Simulation summary

* amorphous InGaZnO4 of low density (5.53 g/cm³), O atom (bonded to 1 In, 1 Ga and 1 Zn; 3.92 Å from the defect) at interstitial H (charge -1; as a hydroxyl; nearest metals Ga at 2.4 Å, Zn at 2.5 Å, Ga at 2.7 Å, In at 2.9 Å and Zn at 3.0 Å): HSE06 on r2SCAN geometries (remark: such values missed their lab check; a learned potential made the glass; metals trap two of the electrons, and in HSE06 such forms are almost never as stable as charge +1; includes a lasting rearrangement of the glass) quadrupole coupling C_Q of ¹⁷O 5.31 MHz